Calculated properties

Within r2SCAN+rVV10 on rev-vdW-DF2 geometries, an ordered monolayer of the thiol C11H24S (R-SH → RS* + ½ H2, R = undecyl) on pristine (110) face of RuAl (3.99 molecules per nm², 1 per cell) (remark: this kind of calculation missed its lab check; r2SCAN+rVV10's magnetism here may be an artefact; such changes were mostly too negative) is found to have a work function change upon coating of -1.21 eV.
Within r2SCAN with a full core hole, an O atom (neighbours Zn at 1.86 Å (which has 4 O), Zn at 1.88 Å (4 O), In at 2.03 Å (4 O)) in amorphous In-Ga-Zn oxide (In:Ga:Zn = 5:1:6) (defect-free, quenched sample 5, 1 eV broadening, energy scale calibrated to ZnO's measured peak) (remark: such values missed their lab check; a learned potential made the glass) is found to have a leading-edge position of the O K-edge XAS at σ$_{abs}$ = 0.25 Mb of 531.71 eV, a centroid energy of the O K-edge absorption spectrum between 528 and 548 eV of 538.61 eV, an O K-edge XANES peak energy (peak 1 of 2) of 533.8 eV and a hν at the 2nd of 2 O K-edge absorption maxima of 537.0 eV.
Within RPBE, grain-boundary diffusion of S in the Σ9 (114)[1$\bar{1}$0] symmetric tilt boundary of bcc Mo (remark: the same calculation in r2SCAN missed its lab check) is found to have an E$_{a}$ along [1$\bar{1}$0], with any defect formation energy included of 1.21 eV.
Within PBEsol on HSE06 geometries, a complex of N on the O site and a Ga self-interstitial ($\mathrm{N_{O}}$–$\mathrm{Ga_{i}}$) in β-gallia (C2/m) (charge +1, spin 1/2, on the O site with 3 Ga at a mean 1.87 Å, about Cs symmetry, nucleus: O with 4 Ga at 1.89 to 2.18 Å, 3.06 Å from the atom with the most spin) (remark: this charge is never the stable one) is found to have a ¹⁷O Fermi contact term of -66.3 MHz, an axial component of the ¹⁷O hyperfine tensor, (A∥ − A$_{iso}$)/2 of -7.16 MHz, a C$_{Q}$(¹⁷O) of -2.32 MHz and a Voronoi atomic spin population ρ of 0.054 electrons.
Within rev-vdW-DF2, the band of the Ge-H stretch of GeH bonded to three Si (one mode per cell) at the reacting site before the step Cl* + H* → HCl(g) (at two neighbouring top atoms (Ge-Cl and Ge-H)) on otherwise H-covered Si(111) (1.2 nm² cell) is found to have an average length of the bonds undergoing the stretching vibration of 1.553 Å.
the gas-phase dissociative electron attachment e⁻ + SiMe3(CF3) → SiMe3 + CF3⁻ was studied in CCSD(T)//ωB97X-D3(BJ) (remark: not checked against measurements), where its 0 K thermochemical threshold energy equals 2.29 eV.
An O atom (bonded to 1 In, 1 Ga and 1 Zn; 2.65 Å from the defect) at an O vacancy holding two H (charge 0; as two H on metals; the missing O was bonded to 1 In, 1 Ga and 1 Zn; nearest metals Zn at 2.1 Å, Ga at 2.2 Å, In at 2.6 Å, Ga at 2.8 Å and Zn at 3.1 Å) in a-In–Ga–Zn–O with cation ratio In:Ga:Zn = 1:4:1 was studied in r2SCAN (remark: not checked against measurements; a learned potential made the glass; with the core hole its sign may differ), where its O 1s binding energy shift in the initial-state approximation, relative to the O mean in the pristine film equals -0.39 eV and its initial-state oxygen 1s core-electron binding energy minus that of the same atom without the defect equals -0.11 eV.
Within transition-state theory with Eckart tunneling on r2SCAN-D4//ωB97X-D3(BJ), the gas-phase formation of Ga(CH$_{3}$O)$_{2}$(CH$_{3}$) and CH$_{4}$ from Ga(CH$_{3}$O)(CH$_{3}$)$_{2}$ and CH$_{3}$OH by protonolysis (remark: the same calculation in ωB97M-V missed its lab check on rates) is found to have a log₁₀[k$_{∞}$(100 °C)/(cm³ molec⁻¹ s⁻¹)] of -19.0, a log₁₀[k$_{∞}$(200 °C)/(cm³ molec⁻¹ s⁻¹)] of -18.1, a log₁₀[k$_{∞}$(300 °C)/(cm³ molec⁻¹ s⁻¹)] of -17.4 and a log₁₀[k$_{∞}$(400 °C)/(cm³ molec⁻¹ s⁻¹)] of -16.9.
N on a lattice site ($\mathrm{N_{C}}$) in cubic diamond (carbon) (net spin 0 μB at charge +1 and 1 μB at charge 0) was studied in r2SCAN (remark: the carrier changes its orbital on the way; such barriers missed their lab check, and real ones can be far lower), where its E$_{b}$ (Marcus), electron capture, q = +1 equals 0.03 eV and its Marcus barrier for hole capture in charge state 0 equals 0.58 eV.
iron monoaluminide (Pm$\bar{3}$m) (in tension along [111], other stresses relaxed) was studied in r2SCAN (remark: not checked against measurements; a lower, probably false magnetic state was set aside; run without spin, though a magnetic state lies lower at the highest stress; in r2SCAN an instability sets in before the peak), where its engineering strain at the peak of the tensile stress–strain curve equals 25 %.
Within RPBE, a cluster of 4 Bi atoms on the bare ZrN(100) surface (unreacted with the surface) (remark: the same calculation in r2SCAN+rVV10 missed its lab check; the program warned about an electronic state) is found to have a ΔE(upright or heaped − flat-lying) of 0.57 eV.
A Ga atom (bonded to 4 O; 3.13 Å from the defect) at an O vacancy (charge 0; the missing O was bonded to 1 In, 1 Ga and 2 Zn; nearest metals Ga at 1.6 Å, In at 1.6 Å, Zn at 2.7 Å, Zn at 2.9 Å and Ga at 3.1 Å) in a-In–Ga–Zn–O with cation ratio In:Ga:Zn = 1:1:2 was studied in HSE06 on r2SCAN geometries (remark: such values missed their lab check; a learned potential made the glass), where its ⁷¹Ga quadrupolar coupling constant C_Q equals 22.9 MHz.
Within transition-state theory on RPBE//r2SCAN+rVV10, the reaction OH* + HCOOH → O2CH* + H2O (surface group's replacement) on hydroxylated rutile-phase SnO$_{2}$(110) bearing 4.7 terminal and 4.7 bridging OH groups per nm² (1.29 nm² cell) (remark: not checked against measurements; sensitive to the slab's thickness) is found to have a base-10 logarithm of the per-site rate (s⁻¹, per free site) of barrier crossing from the gas at 1 Torr and 100 °C of -15.8, a base-10 logarithm of the per-site rate (s⁻¹, per free site) of barrier crossing from the gas at 1 Torr and 200 °C of -12.4, a base-10 logarithm of the per-site rate (s⁻¹, per free site) of barrier crossing from the gas at 1 Torr and 300 °C of -10.2, a base-10 logarithm of the per-site rate (s⁻¹, per free site) of barrier crossing from the gas at 1 Torr and 400 °C of -8.6, a log k (base 10, s⁻¹) referenced to the adsorbed state, T = 100 °C of -6.2 and a log k (base 10, s⁻¹) referenced to the adsorbed state, T = 200 °C of -2.3.
Within r2SCAN, the (111) face of indium(III) phosphide (F$\bar{4}$3m) (20.5 Å slab, with a stepped cut in a cell of 8.35 × 8.35 Å at 60°) (remark: may depend on the slab's thickness; may be a surface state) is found to have a smaller of the 2 distinct ionization energies of 4.61 eV and a highest of the 2 distinct vacuum-referenced ionization energies of 4.74 eV.
Within HSE06 on r2SCAN geometries, a Ga atom (bonded to 4 O; 3.66 Å from the defect) at an O vacancy holding two H (charge +2; as one H on metal and a hydroxyl; the missing O was bonded to 1 In and 2 Zn; nearest metals Zn at 1.9 Å, Zn at 2.0 Å, In at 2.1 Å, In at 3.3 Å and Ga at 3.4 Å) in a-In–Ga–Zn–O with cation ratio In:Ga:Zn = 3:1:2 (remark: such values missed their lab check; a learned potential made the glass) is found to have a ⁷¹Ga quadrupolar coupling constant C_Q of -10.3 MHz.
Within ωB97X-D3(BJ), the reactant complex of the gas-phase protolysis BBr2NH2 + NH3 → BBr(NH2)2 + HBr (singlet) is found to have a r_H–Br (bond formed during the reaction) of 2.97 Å and a Mayer bond order (MBO) of the H–Br bond created during the reaction of 0.00.
Within HSE06, near-interfacial oxygen vacancy in the SiO$_{2}$/Ge(001) system (2.8 Å into the amorphous SiO2 from interface 2, at a site bonded to 2 Si) (remark: one site in one model; one charge is only metastable; not converged with the cell's size; this method missed its lab check; includes rebonding) is found to have a mass-weighted atomic displacement on charge capture or emission, ΔQ (+2/0) of 15.6 amu^½ Å.
Within r2SCAN-D4//ωB97X-D3(BJ), the gas-phase ion-pair formation e⁻ + Cr(CO)5(CNMe) → Cr(CO)5⁺ + CNMe⁻ (as loosely held pieces) + e⁻ (CNMe: methyl isocyanide) (remark: not checked against measurements; the double hybrid and the other functionals disagree; a ground state's spin is unsure) is found to have a 0 K thermochemical threshold energy of 10.54 eV.
the reaction C2H2* → 2 CH* on Ru/Si-terminated CsCl-type RuSi(110) precovered with 14.4 Si per nm² (0.97 nm² cell) was studied in rev-vdW-DF2 (remark: this method missed its lab check on clean surfaces' barriers; the surface itself rearranges; an adsorbed state may be short-lived; the barrier may be too high, as the path starts above the reactants' lowest state), where its activation energy from the adsorbed reactant equals 1.89 eV and its reverse barrier referenced to the products adsorbed separately equals 2.94 eV.
CH$_{2}$C* → CH$_{2}$* + C* on Ir(100) was studied in rev-vdW-DF2, where its carbon–carbon distance in the transition structure (bond being broken) equals 1.82 Å, its imaginary frequency of the transition state (magnitude, rigid slab) equals 502 cm-1, its total net Bader charge of the adsorbed species in the TS geometry equals -0.56 e and its ZPVE correction to the forward barrier height equals -0.09 eV.
the initial complex formed between Ta(OH)$_{3}$F$_{2}$ and H$_{2}$O in the gas phase before protolytic cleavage to Ta(OH)$_{4}$F and HF (singlet) was studied in ωB97X-D3(BJ), where its r(Ta–F) of the scissile bond equals 1.93 Å, its Mayer bond order (MBO) of the Ta–F bond cleaved during the reaction equals 0.91, its r(H–O) of the scissile bond equals 0.97 Å, its Mayer bond order (MBO) of the H–O bond cleaved during the reaction equals 0.96, its r_Ta–O (bond formed during the reaction) equals 2.34 Å and its Mayer bond order (MBO) of the Ta–O bond created during the reaction equals 0.32.
An O atom (bonded to 3 In; 3.83 Å from the defect) at interstitial H (charge -1; as H on metal; nearest metals Ga at 1.6 Å, In at 2.1 Å, In at 2.6 Å, In at 3.2 Å and In at 3.5 Å) in non-crystalline In-Ga oxide of metal composition In:Ga = 2:1 was studied in r2SCAN (remark: not checked against measurements; a learned potential made the glass; usually not the lowest form at this charge; without the cell's charged background, about 0.2 eV higher per unit of positive charge; with the core hole its sign may differ), where its O 1s binding energy shift in the initial-state approximation, relative to the O mean in the pristine film equals 0.04 eV and its initial-state oxygen 1s core-electron binding energy minus that of the same atom without the defect equals -0.14 eV.
Within r2SCAN, an O atom (bonded to 3 Ga; 2.93 Å from the defect) at interstitial H (charge -1; as H on metal; nearest metals Ga at 1.5 Å, In at 2.5 Å, Ga at 2.8 Å, Ga at 2.9 Å and Ga at 3.2 Å) in non-crystalline In-Ga oxide of metal composition In:Ga = 1:5 (remark: not checked against measurements; a learned potential made the glass; usually not the lowest form at this charge; without the cell's charged background, about 0.2 eV higher per unit of positive charge; with the core hole its sign may differ) is found to have an O 1s binding energy shift in the initial-state approximation, relative to the O mean in the pristine film of 0.10 eV and an initial-state oxygen 1s core-electron binding energy minus that of the same atom without the defect of 0.28 eV.
Within r2SCAN, an additional germanium atom in the amorphous AlN matrix (charge +2, Fermi level at mid-gap, mean over cells' lowest sites) (remark: not checked against measurements; a learned potential made the glass) is found to have a solution energy with bulk germanium as the reference state of 2.42 eV and a solution energy referenced to the isolated Ge atom of -1.46 eV.